Calculations on a vacancy on O's site in MgO [Fm-3m] (neutral) with r2SCAN + T-matrix and Boltzmann transport (remark: this method missed its lab check; the change in the bonds probably reaches beyond the atoms calculated; a lower structure may have been missed; this charge state may not be the stable one) yield a critical defect concentration for a 10% drop in κ_L at room temperature of 1.5e+20 per cm³. Calculations on the reaction AsH2C(CH3)3(g) → AsHC(CH3)3* + H* (dissociative adsorption) at facing atoms of two dimer rows (bare Si and bare Si) on clean Si(001)-2×1 (2.36 nm² cell) with r2SCAN+rVV10 yield a zero-point correction to the adsorption energy of the unreacted molecule of 0.03 eV. Calculations on hydroxylated monoclinic HfO2(001), with 7.6 bridging OH per nm², after replacing 0.9 OH per nm² by F (1.05 nm² cell) with RPBE//r2SCAN+rVV10 yield a vacuum level shift relative to the unmodified surface, referenced to the electrostatic potential deep in the slab of 0.15 eV. With r²SCAN, we obtain for the recoil ejection of MoO from the surface of monolayer of MoS2, then modified (S replaced by O: 2.9 per nm²) (kick along the outward normal to the group MoO as a whole with ligands that it shared with its neighbours, which has 4 Mo-S, 1 Mo-O and 2 O-Mo bonds to the surface and whose Mo lies 1.66 Å below the highest atom, 1.40 nm² cell at 0 K) a mean length of its Mo-S bonds to the surface (before the kick) of 2.41 Å, an initial length of the Mo–O bond to the surface of 2.09 Å, a mean length of its O-Mo bonds to the surface (before the kick) of 2.08 Å, a Mo-O bond length within the group (before the kick) of 2.09 Å, a net Bader charge on the group before the kick of 0.43 e and a net atomic charge from Bader analysis of the Mo atom about to be kicked of 1.37 e.